MACE-MPA-0 (machine-learned potential) gives intermetallic MgLa3Y2 (space group P4/mmm) (ε_[110] = -1.5%, uniaxial) a lowest optical phonon at the zone centre (negative if imaginary) of 49.33 cm⁻¹.
r²SCAN predicts that InAlSb2 (indium aluminum antimonide) (space group P-4m2) (biaxial ε_∥ = -1.6%, (001) plane) has a lowest optical phonon at the zone centre (negative if imaginary) of 37.84 cm⁻¹.
PET-OMAD-S (machine-learned potential) predicts that intermetallic Ru2PtAl3 (space group Cmmm) (at 3 GPa) has a lowest optical phonon at the zone centre (negative if imaginary) of 117.3 cm⁻¹.
HSE gives intermetallic PtAg3 (space group Pm-3m) (biaxial ε_∥ = +2%, (111) plane) a lowest optical phonon at the zone centre (negative if imaginary) of 100.3 cm⁻¹.
PET-OMat-S (machine-learned potential) gives CrB-type YSi (ε_[100] = +1.6%, uniaxial) a lowest optical phonon at the zone centre (negative if imaginary) of 141.6 cm⁻¹.
HSE gives Pt2Mo-type MoNi2 (biaxial ε_∥ = -3%, (001) plane) a lowest optical phonon at the zone centre (negative if imaginary) of 175.9 cm⁻¹.
r²SCAN gives LiCNS (space group R3m) a lowest optical phonon at the zone centre (negative if imaginary) of 96.76 cm⁻¹, a mean electronic relative permittivity of 2.470, a long-wavelength refractive index (mean over directions) of 1.572 and a birefringence (extraordinary less ordinary index) of 0.321.
PET-MAD-S 1.6 (machine-learned potential) gives AgSeF6 (space group Fm-3m) a lowest optical phonon at the zone centre (negative if imaginary) of -40.43 cm⁻¹.
r²SCAN predicts that LiZrIrSn (space group F-43m) has a lowest optical phonon at the zone centre (negative if imaginary) of 151.1 cm⁻¹, a mean electronic relative permittivity of 15.67, a long-wavelength refractive index (mean over directions) of 3.959 and a birefringence (extraordinary less ordinary index) of 0.000.
SevenNet-0 (machine-learned potential) predicts that NaIrF6 (sodium iridium fluoride) (space group R-3m) has a lowest optical phonon at the zone centre (negative if imaginary) of -82.60 cm⁻¹.
GGA-PBEsol predicts that intermetallic Mn2OsAl3 (space group P4/mmm) has a lowest optical phonon at the zone centre (negative if imaginary) of 129.4 cm⁻¹.
GGA-PBEsol gives Ba2PdAuP2 (barium palladium gold phosphide) (space group P-6m2) a lowest optical phonon at the zone centre (negative if imaginary) of 60.96 cm⁻¹.
HSE06+D3 gives O1-NiO2 (space group P-3m1) (ε_[1-100] = +0.8%, uniaxial) a lowest optical phonon at the zone centre (negative if imaginary) of 571.5 cm⁻¹.
MACE-MPA-0 (machine-learned potential) gives intermetallic WRu4Al3 (space group I4/mmm) (under uniaxial strain of -2.25% in the [100] direction, other dimensions fixed) a lowest optical phonon at the zone centre (negative if imaginary) of 122.7 cm⁻¹.
r²SCAN gives InAl3As3Sb (space group P3m1) a lowest optical phonon at the zone centre (negative if imaginary) of 44.34 cm⁻¹, a mean lattice thermal conductivity at 300 K of 25.18 W/(m K), a lattice thermal conductivity across the c axis at 300 K of 30.16 W/(m K), a lattice thermal conductivity along the c axis at 300 K of 15.22 W/(m K) and a mean lattice thermal conductivity at 300 K with a single isotope of each element of 25.36 W/(m K).
HISS gives intermetallic Ca4Fe (space group Pm-3m) (cell parameters taken from Ca4Pt) (remark: doubtful: the run may have ended in a false, metastable or unconverged electronic or spin state) a lowest optical phonon at the zone centre (negative if imaginary) of 25.64 cm⁻¹.
r²SCAN gives intermetallic Ag2In3 (space group P-3m1) a lowest optical phonon at the zone centre (negative if imaginary) of 45.93 cm⁻¹.
PBEsol+D3(BJ) gives Ba2SrO3 (barium strontium oxide) (space group Immm) a lowest optical phonon at the zone centre (negative if imaginary) of 79.41 cm⁻¹.
r²SCAN gives Sc3ZnAl2 (space group P4/mmm) (-3% biaxial strain in the (110) plane) a lowest optical phonon at the zone centre (negative if imaginary) of 127.4 cm⁻¹.
GGA-PBEsol gives CoSi (cobalt silicide) (space group Pnma) (biaxial ε_∥ = -2.4%, (001) plane) a lowest optical phonon at the zone centre (negative if imaginary) of 136.9 cm⁻¹.
r²SCAN predicts that Sr2ScSbO6 (space group I4/m) has a lowest optical phonon at the zone centre (negative if imaginary) of -47.41 cm⁻¹, a mean electronic relative permittivity of 3.893, a long-wavelength refractive index (mean over directions) of 1.973 and a birefringence (extraordinary less ordinary index) of 0.020.
GGA-PBEsol predicts that Mg3Zn2S3Se2 (space group R3m) (-2.25% uniaxial strain along [1-100], other dimensions held) has a lowest optical phonon at the zone centre (negative if imaginary) of 30.37 cm⁻¹, a mean electronic relative permittivity of 5.265 and a long-wavelength refractive index (mean over directions) of 2.295.
PET-OMat-S+D3(BJ) (machine-learned potential) predicts that InGa3Sb4 (indium gallium antimonide) (space group P-43m) has a lowest optical phonon at the zone centre (negative if imaginary) of 37.06 cm⁻¹, a mean lattice thermal conductivity at 300 K of 11.78 W/(m K) and a mean lattice thermal conductivity at 300 K with a single isotope of each element of 11.89 W/(m K).
PET-OMat-S (machine-learned potential) gives K4SeTe (space group R-3m) a lowest optical phonon at the zone centre (negative if imaginary) of 44.72 cm⁻¹, a mean lattice thermal conductivity at 300 K of 1.228 W/(m K), a lattice thermal conductivity across the c axis at 300 K of 1.249 W/(m K), a lattice thermal conductivity along the c axis at 300 K of 1.185 W/(m K) and a mean lattice thermal conductivity at 300 K with a single isotope of each element of 1.235 W/(m K).